First-principles data

Pb(IO3)2 (Pbcn) by r2SCAN+rVV10 → lattice vibrational free energy at 50 K 58 meV per atom, lattice vibrational free energy at 100 K 54 meV per atom, lattice vibrational free energy at 200 K 40 meV per atom, lattice vibrational free energy at 298 K 17 meV per atom, lattice vibrational free energy at 600 K -91 meV per atom, lattice vibrational free energy at 1000 K -289 meV per atom
BaMgO2 (Cmcm) by r2SCAN → lattice vibrational free energy at 50 K 54 meV per atom, lattice vibrational free energy at 100 K 51 meV per atom, lattice vibrational free energy at 200 K 39 meV per atom, lattice vibrational free energy at 298 K 18 meV per atom, lattice vibrational free energy at 600 K -84 meV per atom, lattice vibrational free energy at 1000 K -277 meV per atom
Ag5MgSbO6 (No. 163) by r2SCAN → lattice vibrational free energy at 50 K 51 meV per atom, lattice vibrational free energy at 100 K 48 meV per atom, lattice vibrational free energy at 200 K 33 meV per atom, lattice vibrational free energy at 298 K 10 meV per atom, lattice vibrational free energy at 600 K -101 meV per atom, lattice vibrational free energy at 1000 K -305 meV per atom
Na2Zn2Si2O7 (Ama2) by r2SCAN → lattice vibrational free energy at 50 K 77 meV per atom, lattice vibrational free energy at 100 K 75 meV per atom, lattice vibrational free energy at 200 K 66 meV per atom, lattice vibrational free energy at 298 K 50 meV per atom, lattice vibrational free energy at 600 K -34 meV per atom, lattice vibrational free energy at 1000 K -199 meV per atom
SrZnNiF6 (P-31c) by r2SCAN+U → lattice vibrational free energy at 50 K 46 meV per atom, lattice vibrational free energy at 100 K 43 meV per atom, lattice vibrational free energy at 200 K 30 meV per atom, lattice vibrational free energy at 298 K 7 meV per atom, lattice vibrational free energy at 600 K -103 meV per atom, lattice vibrational free energy at 1000 K -306 meV per atom
LiBa2AlS4 (No. 11) by r2SCAN+rVV10 → lattice vibrational free energy at 50 K 39 meV per atom, lattice vibrational free energy at 100 K 35 meV per atom, lattice vibrational free energy at 200 K 17 meV per atom, lattice vibrational free energy at 298 K -11 meV per atom, lattice vibrational free energy at 600 K -137 meV per atom, lattice vibrational free energy at 1000 K -362 meV per atom
Cu3(PO4)2 (No. 2) by r2SCAN → lattice vibrational free energy at 50 K 86 meV per atom, lattice vibrational free energy at 100 K 84 meV per atom, lattice vibrational free energy at 200 K 76 meV per atom, lattice vibrational free energy at 298 K 62 meV per atom, lattice vibrational free energy at 600 K -15 meV per atom, lattice vibrational free energy at 1000 K -169 meV per atom
Ta2VF12 (No. 2) by r2SCAN+U+rVV10 → lattice vibrational free energy at 50 K 56 meV per atom, lattice vibrational free energy at 100 K 53 meV per atom, lattice vibrational free energy at 200 K 39 meV per atom, lattice vibrational free energy at 298 K 17 meV per atom, lattice vibrational free energy at 600 K -90 meV per atom, lattice vibrational free energy at 1000 K -287 meV per atom
Li2CeMgSe4 (No. 10) by r2SCAN → lattice vibrational free energy at 50 K 27 meV per atom, lattice vibrational free energy at 100 K 22 meV per atom, lattice vibrational free energy at 200 K 1 meV per atom, lattice vibrational free energy at 298 K -32 meV per atom, lattice vibrational free energy at 600 K -176 meV per atom, lattice vibrational free energy at 1000 K -426 meV per atom
KCaP3O9 (No. 188) by r2SCAN → lattice vibrational free energy at 50 K 91 meV per atom, lattice vibrational free energy at 100 K 89 meV per atom, lattice vibrational free energy at 200 K 79 meV per atom, lattice vibrational free energy at 298 K 62 meV per atom, lattice vibrational free energy at 600 K -20 meV per atom, lattice vibrational free energy at 1000 K -180 meV per atom
RuC4O4F6 (No. 2) by r2SCAN+rVV10 → lattice vibrational free energy at 50 K 108 meV per atom, lattice vibrational free energy at 100 K 105 meV per atom, lattice vibrational free energy at 200 K 95 meV per atom, lattice vibrational free energy at 298 K 80 meV per atom, lattice vibrational free energy at 600 K 3 meV per atom, lattice vibrational free energy at 1000 K -148 meV per atom
Ti3TaC4 (No. 221) by r2SCAN → lattice vibrational free energy at 50 K 80 meV per atom, lattice vibrational free energy at 100 K 79 meV per atom, lattice vibrational free energy at 200 K 73 meV per atom, lattice vibrational free energy at 298 K 62 meV per atom, lattice vibrational free energy at 600 K -7 meV per atom, lattice vibrational free energy at 1000 K -153 meV per atom
Li6MoN4 (No. 137) by r2SCAN → lattice vibrational free energy at 50 K 82 meV per atom, lattice vibrational free energy at 100 K 82 meV per atom, lattice vibrational free energy at 200 K 77 meV per atom, lattice vibrational free energy at 298 K 67 meV per atom, lattice vibrational free energy at 600 K 3 meV per atom, lattice vibrational free energy at 1000 K -136 meV per atom
Mn(OH)Cl (No. 62) by r2SCAN+U+rVV10 → lattice vibrational free energy at 50 K 109 meV per atom, lattice vibrational free energy at 100 K 107 meV per atom, lattice vibrational free energy at 200 K 95 meV per atom, lattice vibrational free energy at 298 K 75 meV per atom, lattice vibrational free energy at 600 K -21 meV per atom, lattice vibrational free energy at 1000 K -200 meV per atom
LaP5 (P21/m) by r2SCAN → lattice vibrational free energy at 50 K 47 meV per atom, lattice vibrational free energy at 100 K 44 meV per atom, lattice vibrational free energy at 200 K 30 meV per atom, lattice vibrational free energy at 298 K 7 meV per atom, lattice vibrational free energy at 600 K -104 meV per atom, lattice vibrational free energy at 1000 K -309 meV per atom
CsRbTeSe (P3m1) by r2SCAN+rVV10 → lattice vibrational free energy at 50 K 11 meV per atom, lattice vibrational free energy at 100 K 0.0 meV per atom, lattice vibrational free energy at 200 K -39 meV per atom, lattice vibrational free energy at 298 K -90 meV per atom, lattice vibrational free energy at 600 K -290 meV per atom, lattice vibrational free energy at 1000 K -616 meV per atom